First-principles data

Crystal; Symmetry; Case; Method; Remark; Result
clean (111) surface of iridium; -; "band of the rock of CH3 bonded to N (the highest in wavenumber of 3 such; one mode per cell) at the reacting site before the step SiMe3* → SiMe2* + Me* (earlier: SiMe3(NMe2) dissociates at its bond to NMe2), 1.0 nm² cell"; r²SCAN+rVV10; not checked against measurements; I_IR per cell (E ⊥ surface) 0.7 km/mol
gas-phase adduct of Al(NH2)2Cl with NH3 preceding protonolysis to Al(NH2)3 and HCl; -; singlet; ωB97X-D3(BJ); -; "ΔS with respect to the free reactants at 298 K and 1 bar -120.5 J/(mol K); q_Hirshfeld (first reactant fragment) -0.32 e"
unsupported (0001) slab of corundum-type α-Al2O3 (space group R-3c) containing 7 cation layers; -; indexed on a 4.8 × 4.8 × 13.0 Å cell, 2×2 cell, bare, doped with 1 Ga for Al per 78 Å² cell, dopants in the second cation layer; one-shot HSE06 on r²SCAN+rVV10 orbitals and geometries; not checked against measurements; solution energy (taking up β-Ga2O3 and giving off corundum) 0.234 eV per Ga
tin substituting for gallium near the interface of amorphous HfO2 on amorphous InGaZnO4; -; 2.9 Å into the amorphous InGaZnO4 from interface 1, at a site bonded to 4 O; hybrid DFT (HSE06); one site in one model; "net spin magnetic moment in charge state +1 0.00 Bohr magnetons; nearest-neighbor distance of the Sn atom, to O, charge state +1 1.960 angstrom; IAO atomic charge of Sn for the defect in charge state +1 1.74 e"
monoclinic hafnium(IV) oxide; P2_1/c, no. 14; substitutional tin impurity at the hafnium site neighboring a substitutional tantalum impurity at the hafnium site (Sn(Hf)–Ta(Hf)), charge +1; DFT (r2SCAN); such values missed their lab check; "O 1s binding energy shift from the defect-free crystal in the initial-state approximation, for one atom 3.1 Å from the defect centre (lower value of 2 site types at this distance) 0.31 eV; initial-state ΔE_B(O 1s) w.r.t. perfect crystal (one atom at r = 3.1 Å from defect center, higher-valued of 2 site types at this r) 0.41 eV; initial-state O 1s core-level binding energy shift relative to the pristine crystal for an atom 3.2 Å from the defect center 0.22 eV; initial-state O 1s core-level binding energy shift relative to the pristine crystal for an atom 3.7 Å from the defect center 0.51 eV; initial-state O 1s core-level binding energy shift relative to the pristine crystal for an atom 3.8 Å from the defect center 0.27 eV"
Au diffusion in Cu (bulk); -; -; RPBE; the same calculation in r2SCAN missed its lab check; E_m of the substitutional Au–Cu vacancy pair 0.70 eV
a bilayer of SnSSe (S-Sn-Se from the bottom) on ZrS2 sliding from AbC AcB to AbC BaC stacking; -; sites lettered from the bottom, anions in capitals, strained to a common lattice; HSE06-D3(BJ) on r²SCAN+rVV10 geometries; not checked against measurements; "change in the electrostatic potential rise from the vacuum below to the vacuum above -32.3 mV; switchable 2D polarisation (half the magnitude of the change in vertical dipole per unit area) 0.143 pC/m"
hexagonal gallium mononitride; -; substitutional tungsten impurity at the gallium site (W(Ga)), charge +1, spin 1, about C3v symmetry; PBEsol on HSE06 geometries; -; "net unpaired spin on all gallium atoms combined 0.23 electrons; net unpaired spin on all nitrogen atoms combined 0.43 electrons; net unpaired spin on all tungsten atoms combined 1.33 electrons"
elementary step cyclo[CH2CH2CH2CHCH]* → cyclo[CH2CH2CHCHCH]* + H* on η2-phase CuAl(001) with mixed Al/Cu termination (lattice setting b < c < a); -; -; RPBE//rev-vdW-DF2; not checked against measurements; ΔE_r (each adsorbed species calculated separately) 0.43 eV
reaction Rh(acac)(cod)* → Rh(cyclo[CH2CH2CHCHCH2CHCHCH])(acac)* + H* on Rh(211) precovered with 7.9 NH per nm²; -; 1.78 nm² cell, acac: acetylacetonate, cod: 1,5-cyclooctadiene; rev-vdW-DF2; the surface itself rearranges; "TS C···H distance (bond cleavage) 1.54 angstrom; ν‡ (magnitude of the imaginary frequency, fixed slab) 811 cm^-1; net Bader charge on the adsorbate in the activated complex -0.07 e; zero-point energy contribution to the forward activation barrier -0.15 eV"
Ga-Zn-O in the amorphous phase (Ga:Zn at. ratio 5:1); -; "O atom (bonded to 3 Ga; 3.41 Å from the defect) at an O vacancy (charge +2; the missing O was bonded to 3 Ga; nearest metals Ga at 1.5 Å, Ga at 2.0 Å, Ga at 2.8 Å, Ga at 3.0 Å and Ga at 3.4 Å)"; LAK on r²SCAN geometries; "such values missed their lab check; a learned potential made the glass; the sign means little, as η is near 1"; ¹⁷O QCC (C_Q) 3.70 MHz
the reaction Ru(Me-amd)2(CO)2* → Ru(Me-amd)2(CO)* + CO* on Ru(10-15) precovered with 5.9 NH per nm²; -; 1.69 nm² cell, Me-amd: N,N'-dimethylacetamidinate; optB88-vdW//rev-vdW-DF2; "the same calculation in rev-vdW-DF2 missed its lab check on clean surfaces' barriers; the layer rearranges into a higher form than its reference, and a lower one may exist; the search may have missed a lower arrangement of the layer"; "energy barrier for the surface reaction from the adsorbed initial state 0.35 eV; difference in gas-referenced transition-state energy between the covered and clean surfaces (covered − clean) 2.57 eV"